Computed values

crystal, space group, system, method, remark, result
"polar orthorhombic (Pca21) HfO2 with Gd on 12.5% of the cation sites, Ge on 6.25% of the cation sites and compensating vacancies on 3.12% of the O sites", -, "stress-free, one quasi-random Hf26Gd4Ge2O62 cell", DFT-LDA, not checked against measurements, Hill bulk modulus 191 GPa; Hill shear modulus 80 GPa
gas-phase dissociative ionization e⁻ + Si(CH2Ph)(OMe)3 → Si(CH2Ph)(OMe)2⁺ + OCH3 + 2 e⁻, -, -, B2GP-PLYP-D3(BJ)//ωB97X-D3(BJ), not checked against measurements, thermochemical threshold energy at 0 K 10.96 eV
W lattice-matched in-plane to an Au(110) substrate, -, -, RPBE, the same calculation in r2SCAN+rVV10 missed its lab check on wetting; includes a change of the substrate itself, "energy per atom to add monolayer 1 from the unstrained bulk metal (negative if it wets) 2.90 eV; energy per atom to add monolayer 2 from the unstrained bulk metal 0.09 eV; change in surface energy from the first monolayer, against the bulk metal 3.73 J/m²; binding energy per atom of the first monolayer against free atoms (positive if bound) 4.75 eV; energy per atom to bury the first monolayer under the substrate's top layer -1.06 eV"
α-cristobalite SiO₂(101) surface with 4.9 single silanols/nm², -, "etch step (*O)3SnF + HF(g) → (*O)2SnF2···*OH (HF adding across the Sn-O back bond; Sn in place of the reacting Si atom), simulation box with 1.63 nm² in-plane area", rev-vdW-DF2//r²SCAN+rVV10, not checked against measurements, reaction energy (from the separated reactants to the product) -0.72 eV
"amorphous WO₃ with an OH density of 4.1 nm⁻², as a model of native W oxide", -, "reaction [C2H3O2]* + Hf(NMe2)4 → NMe2* + [C2H3O2]Hf(NMe2)3 (Hf(NMe2)4 = tetrakis(dimethylamido)hafnium) at a full inhibitor layer of acetic acid (bound by AcOH + OH* → C2H3O2* + H2O; 3.4 per nm²), less one molecule per cell,, 1.46 nm² of surface per supercell", r²SCAN+rVV10, "not checked against measurements; from a constrained structure, not a true saddle; may be too low, as electrons probably enter the slab's coarsely sampled conduction band; one patch of a glass that a learned potential made", transition-state energy (relative to the separated reactants) -0.01 eV; activation barrier (from the adsorbed state) 1.59 eV
amorphous indium gallium zinc oxide with an atomic ratio of In:Ga:Zn = 1:2:1, -, "In atom (bonded to 6 O; 3.55 Å from the defect) at an O vacancy (charge +2; the missing O was bonded to 2 In and 1 Ga; nearest metals In at 2.4 Å, Ga at 2.6 Å, Ga at 2.8 Å, In at 3.0 Å and Ga at 3.2 Å)", r2SCAN meta-GGA, "not checked against measurements; a learned potential made the glass; without the cell's charged background, about 0.2 eV higher per unit of positive charge; with the core hole its sign may differ", initial-state In 1s binding-energy shift (relative to its element's mean in the defect-free film) -0.29 eV; initial-state In 1s binding-energy shift (relative to the same atom without the defect) -0.04 eV
bond scission of adsorbed Ru(OH) that gives RuO* and H* on ruthenium (0001), -, -, RPBE//rev-vdW-DF2, -, activation barrier from the adsorbed reactant 1.55 eV
TaN(001)/a-SiO₂/TaN(001) MIM structure with 4.0 added oxygen atoms per nm², -, Ta atom (bonded to 6 N at 2.13 to 2.35 Å; 1.9 Å into the electrode from the electrode's outer plane) in a stack, r²SCAN ΔSCF, atoms' shifts narrowly missed their lab check; one small model of the interface, "difference of the Ta 4f binding energy from that of gaseous TaF5 (the solid's counted from the Fermi level, and the gas's from the vacuum level) -12.09 eV; core-level Ta 4f binding-energy shift (relative to the mean line inside the electrode) -0.28 eV"
InGaZnO₄, "P2/m, no. 10", "antisite Zn on the Ga sublattice, Ga and Zn ordered in rows, charge +1, spin 1, about Cs symmetry, nucleus: O with 1 Ga at 1.93 Å and 2 Zn at 2.05 to 2.08 Å, with the most spin, mean of 2 alike", HSE06 hybrid DFT, -, isotropic ¹⁷O hyperfine coupling a -25.3 MHz; axial ¹⁷O hyperfine coupling b (A∥ = a + 2b) -56.8 MHz; quadrupole coupling eQVzz/h of ¹⁷O -11.3 MHz; field-gradient asymmetry η 0.21; net spin on the atom (in its Voronoi cell) 0.737 electrons; net s spin on the atom (in its PAW sphere) 0.012 electrons
amorphous indium gallium zinc oxide with an atomic ratio of In:Ga:Zn = 1:3:6, -, "Ga atom (with a share of the trapped electrons; neighbours O at 1.82, 1.88 and 1.93 Å; nearest metal Ga at 2.35 Å; 4.18 Å from the defect) at interstitial H (charge -1; as a hydroxyl; nearest metals Zn at 2.3 Å, Zn at 2.4 Å, Ga at 2.4 Å, Zn at 2.7 Å and Zn at 2.9 Å)", LAK ΔSCF on r²SCAN geometries, "not checked against measurements; a learned potential made the glass; metals trap two of the electrons, and in HSE06 such forms are almost never as stable as charge +1; without the cell's charged background, about 0.2 eV higher per unit of positive charge", core-level Ga 2p binding-energy shift (relative to its element's mean in the defect-free film) -0.50 eV
alpha-Al2O3, R-3c, "Cl on O's site next to a vacancy of O, charge 0, spin 1/2, about C1 symmetry, nucleus: Al with 5 O at 1.82 to 2.06 Å, 2.56 Å from the atom with the most spin", HSE06 hybrid DFT, -, quadrupole coupling eQVzz/h of ²⁷Al -9.70 MHz; field-gradient asymmetry η 0.61; net spin on the atom (in its Voronoi cell) 0.210 electrons; net s spin on the atom (in its PAW sphere) 0.048 electrons; net p spin on the atom (in its PAW sphere) 0.051 electrons; net d spin on the atom (in its PAW sphere) 0.016 electrons
Ir(CH₃C(O)CC(CH₃)O)(C₂H₄)₂(ads) on Ir(211), -, -, rev-vdW-DF2, -, net Bader charge on the adsorbate -0.52 e; work function change on adsorption (one adsorbate per 1.82 nm²) -0.99 eV; highest harmonic wavenumber of the adsorbate 3059 cm-1